Computed values

We ran rev-vdW-DF2 on the reaction cyclo[CH2CH2CH2CH2CH2CH]* → cyclo[CH2CH2CH2CH2CHCH]* + H* on Ru(0001) and found that its stretched C-H bond length in the TS geometry (bond breaking) is 1.37 Å, its imaginary frequency of the transition state (magnitude, rigid slab) is 378 cm-1, its net Bader charge of the adsorbate at the transition state is -0.12 e and its ZPE difference between transition state and initial state is -0.12 eV.